At the DFT-r2SCAN level, the P$_\text{N}$–Ca$_\text{Ga}$ center in wurtzite GaN (P6$_3$mc, no. 186) (q = +1) (remark: such values missed their lab check) shows an initial-state N 1s binding-energy shift from the perfect crystal (one atom 2.9 Å from the defect's centre) of -0.59 eV, an initial-state N 1s binding-energy shift from the perfect crystal (one atom 3.0 Å from the defect's centre, the lower in value of 2 sorts there) of -0.64 eV, an initial-state N 1s binding-energy shift from the perfect crystal (one atom 3.0 Å from the defect's centre, the higher in value of 2 sorts there) of 1.63 eV, an initial-state N 1s binding-energy shift from the perfect crystal (one atom 3.1 Å from the defect's centre, the lower in value of 2 sorts there) of -0.73 eV, an initial-state N 1s binding-energy shift from the perfect crystal (one atom 3.1 Å from the defect's centre, the higher in value of 2 sorts there) of 0.62 eV and an initial-state N 1s binding-energy shift from the perfect crystal (mean over 2 atoms 3.6 Å from the defect's centre) of 0.27 eV.